First-principles data

monoclinic La2Ru2Ir2As3P (C2, No. 5) by PBEsol → density of states within about 0.4 eV of the Fermi level 0.546 states/eV per atom
CsCl-type VRu, tungsten incorporated on the vanadium sublattice (W_V), 1 out of 16 by HISS → density of states within about 0.4 eV of the Fermi level 0.637 states/eV per atom
tetragonal Pt9CuSn2 (P4/mmm, No. 123) by HSE06 → density of states within about 0.4 eV of the Fermi level 0.552 states/eV per atom
PdNi2Si4 (R-3m), Al substituting for Si (9-fold site), 1 in 16 by HSE12 → density of states within about 0.4 eV of the Fermi level 0.206 states/eV per atom
tetragonal La2AuGe (P4/mmm, No. 123), neutral lanthanum-on-gold antisite (La_Au), cell size N_atoms = 32 by BLYP → density of states within about 0.4 eV of the Fermi level 0.951 states/eV per atom
ZrTaMo2S8 (Pmm2), Bi substituting for Mo (site 1 of 2), 1 in 4 by HSE06+D3(BJ) → density of states within about 0.4 eV of the Fermi level 0.268 states/eV per atom
rhombohedral Y3Rh2 (R-3, No. 148), neutral hydrogen at an interstitial site (H_i), cell size N_atoms = 30 by PBEsol → density of states within about 0.4 eV of the Fermi level 0.648 states/eV per atom
rhombohedral SnSiGe2 (R3m, No. 160), bismuth incorporated on the tin sublattice (Bi_Sn) (site 2 of 2), 1 out of 8 by PBEsol → density of states within about 0.4 eV of the Fermi level 0.175 states/eV per atom
tetragonal BaCaSc8Ga10 (I4/mmm, No. 139) by r²SCAN → density of states within about 0.4 eV of the Fermi level 0.532 states/eV per atom, energy of mixing from CaSc4Ga5 and BaSc4Ga5 in the P4/mmm structure 11.93 meV/atom
YRhPtSi2 (I-4m2), neutral Rh vacancy, 25-atom cell by r2SCAN+SOC → density of states within about 0.4 eV of the Fermi level 0.443 states/eV per atom
orthorhombic CrMn2InN (Cmmm, No. 65), neutral manganese-on-chromium antisite (Mn_Cr), cell size N_atoms = 30 by r²SCAN (remark: doubtful: the cell may not be fully relaxed) → density of states within about 0.4 eV of the Fermi level 0.570 states/eV per atom, spin polarisation near the Fermi level 3.37 %, net spin moment of the cell 0.211 μB, largest spin moment on one atom 3.393 μB
triclinic La6SnP2Se3 (P-1, No. 2), neutral selenium self-interstitial (Se_i), cell size N_atoms = 36 by rMS-RPBEl → density of states within about 0.4 eV of the Fermi level 0.366 states/eV per atom
Zr2NbCN2 (P-3m1), Si substituting for C, 11.1% Si by HSEsol → density of states within about 0.4 eV of the Fermi level 0.253 states/eV per atom
Ba2Ag3Al4Sn (P-4m2), neutral Al vacancy (site 1 of 3), 30-atom cell by PBEsol (remark: doubtful: it relaxed to a cell whose proportions differ from the given one's by over 8%) → density of states within about 0.4 eV of the Fermi level 0.545 states/eV per atom
hexagonal WMo2VS8 (P-6m2, No. 187) by r2SCAN+D3(BJ) → density of states within about 0.4 eV of the Fermi level 0.103 states/eV per atom, spin polarisation near the Fermi level -49.70 %, largest spin moment on one atom 0.950 μB
monoclinic CoNi4Cu3 (P2/m, No. 10), neutral nickel vacancy defect (Vac_Ni) (next to 4 Co, 2 Cu and 6 Ni), cell size N_atoms = 32 by r²SCAN → density of states within about 0.4 eV of the Fermi level 0.995 states/eV per atom, spin polarisation near the Fermi level -58.10 %, net spin moment of the cell 15.07 μB, largest spin moment on one atom 2.038 μB